Crystal; System; Functional; Remark; net growth per cycle (GPC) of Si at 400 °C [atoms/nm²]; net growth per cycle (GPC) of Ti at 400 °C [atoms/nm²]
thermal ALD of TiSi2 on Si-terminated C49-TiSi2(021) (axes a < c < b) from Ti(N(CH3)2)2Cl2, then SiH2I2; doses: 10 Pa for 2 s then 100 Pa for 10 s, with 5 s purges; a mean-field microkinetic model on rev-vdW-DF2 (worse than guessing on published processes); "this model missed its lab check; growth from the precursor alone may be false; the model has no sink for the precursor's carbon, so any that stays limits growth; some by-products' volatility is assumed; no growth of TiSi2, with solid Si3N4 favoured; that may be false, as this functional puts deposition too far uphill; the precursor alone deposits more if its residues can form a compound"; 0.11; 0.057